{"compound": "Co2Al2Si", "space_group": "P-3m1", "system": "(0001) surface, no spin", "method": "r2SCAN", "surface energy σ [J/m^2]": 1.99}
{"compound": "Cd4TeSeS2", "space_group": "#121", "system": "(103) slab", "method": "r2SCAN", "surface energy σ [J/m^2]": 0.50}
{"compound": "Y2Zr3Si4", "space_group": "#92", "system": "(201) slab", "method": "r2SCAN", "surface energy σ [J/m^2]": 1.79}
{"compound": "Nb2NiSi2", "space_group": "#12", "system": "(31-1) slab, ISPIN = 1", "method": "r2SCAN", "surface energy σ [J/m^2]": 2.25}
{"compound": "YRu2SiC", "space_group": "Cmcm", "system": "(110) surface", "method": "r2SCAN", "surface energy σ [J/m^2]": 2.16}
{"compound": "Ba3Ir", "space_group": "#62", "system": "(021) slab", "method": "r2SCAN", "remark": "perhaps lowered by a distortion", "surface energy σ [J/m^2]": 0.27}
{"compound": "CuInSeS", "space_group": "#24", "system": "(101) slab", "method": "r2SCAN", "surface energy σ [J/m^2]": 0.47}
{"compound": "TlAs3O8", "space_group": "#147", "system": "(0001) slab", "method": "r2SCAN", "surface energy σ [J/m^2]": 0.22}